Computed values

r2SCAN+rVV10 gives an O dangling bond singly back-bonded to Si near the interface of SiO2 on an Si(110) substrate (5.7 Å into the amorphous SiO2 from interface 1, total charge 0, reaction: O-H + H′2 → O-H′ + HH′) (remark: one path at one site in one model; the same calculation in HSE06 missed its lab check) an energy of the initial state relative to the neutral passivated site alone and H2 in the gas of -0.06 eV, an energy of the transition state relative to the neutral passivated site alone and H2 in the gas of 2.66 eV and an energy of the final state relative to the neutral passivated site alone and H2 in the gas of -0.06 eV.
r2SCAN+rVV10 gives a Si dangling bond (backed by three Si, a centre of the Pb family) near the interface of SiO2 on biaxially strained Si0.75Ge0.25(110) (in-plane lattice constant of Si) (0.9 Å into the Si0.75Ge0.25 from interface 1, total charge 0, reaction: Si-H + H′2 → Si-H′ + HH′) (remark: one path at one site in one model; the same calculation in HSE06 missed its lab check) an energy of the initial state relative to the neutral passivated site alone and H2 in the gas of -0.08 eV, an energy of the transition state relative to the neutral passivated site alone and H2 in the gas of 2.53 eV and an energy of the final state relative to the neutral passivated site alone and H2 in the gas of -0.06 eV.
DFT-r2SCAN predicts that an N(Al)3 dangling-bond defect near the Al0.25Ga0.75N(0001)/Al2O3 interface (1.1 Å into the Al0.25Ga0.75N from interface 2, the N face, (000-1), of Al0.25Ga0.75N against Al2O3, total charge 0, reaction: N-H + H′2 → N-H′ + HH′) (remark: one path at one site in one model; not checked against measurements) has an energy of the initial state relative to the neutral passivated site alone and H2 in the gas of 0.96 eV, an energy of the transition state relative to the neutral passivated site alone and H2 in the gas of 2.94 eV and an energy of the final state relative to the neutral passivated site alone and H2 in the gas of 0.96 eV.
HISS gives a near-interface Si dangling bond backed by three C, Al2O3 on 4H-SiC(0001) (0.9 Å into the 4H-SiC from interface 1, the Si face, (0001), of 4H-SiC against Al2O3, total charge 0, reaction: Si-H + H′2 → Si-H′ + HH′) (remark: one path at one site in one model; the same calculation in HSE06 missed its lab check) an energy of the initial state relative to the neutral passivated site alone and H2 in the gas of 1.14 eV, an energy of the transition state relative to the neutral passivated site alone and H2 in the gas of 3.20 eV and an energy of the final state relative to the neutral passivated site alone and H2 in the gas of 1.15 eV.